First-principles data

rev-vdW-DF2 run on clean Cu(111), ordered monolayer of the thiol C11H25NS (R-SH → RS* + ½ H2, R = 11-aminoundecyl), grafting density 4.55 molecules/nm², 1 per simulation cell (remark: not checked against measurements; without the metal adatoms that real thiolates bind) finished: energy change per molecule on reaction of the gas with the uncoated surface (negative if energy is released) = -2.08 eV, ΔE_rxn per unit area (vs uncoated surface + gas, negative if exothermic) = -9.5 eV/nm²